DFT results

1. cubic CsCmO₃ [Pm3̄m, #221]: r2SCAN local magnetic moment on Cm 5.38 Bohr magnetons, on-site magnetic moment m_O -0.30 Bohr magnetons